Computed values

Calculations on the (100) facet of ordered HgS0.4Se0.4Te0.2 (space group Imm2, no. 44) (t_film = 8.7 Å) with DFT-PBEsol yield a mean NN distance of 2.567 Å, a distance between the top and bottom atomic planes of the slab of 7.359 Å and a separation of the closest pair of atoms of 2.467 Å.

Calculations on Cd substituting for In (next to 1 S and 3 Te) in In2Te2S (space group Cm) (1 in 12) with DFT-PBE (remark: doubtful) yield a density of states N(E) averaged over approximately EF ± 0.4 eV of 0.135 states/eV per atom.

With DFT-PBE, we obtain for LaNi2As2 (space group P4/nmm) (remark: doubtful: it includes the strain energy of another functional's geometry) a heat of formation of -0.9 eV/atom.

With DFT (r2SCAN), we obtain for Al2AsN (space group P4/mmm, no. 123) a theoretical energy band gap of 0.0 eV.

With PW91, we obtain for the (10-10) facet of MgPtScSi (space group P63mc, no. 186) (t_film = 11.2 Å) a density of states N(E) averaged over approximately EF ± 0.2 eV of 0.374 states/eV per atom.

With DFT (r2SCAN), we obtain for the (110) facet of Mo2W (space group I4/mmm, no. 139) (t_film = 4.4 Å) a work function φ of 4.5 eV.

Calculations on the (10-10) facet of 2H-aluminum nitride (t_film = 8.1 Å) with DFT-PBEsol yield an E_vac − E_CBM of 3.2 eV. Experimentally, AlN (P63mc) has an electron affinity of 1.9 eV.

With PBEsol+D3(BJ), we obtain for ordered In0.5Ga0.5AlO3 (space group R3, no. 146) a theoretical maximum gap around the Fermi energy of 3.224 eV and a theoretical HOMO-LUMO gap of 3.224 eV.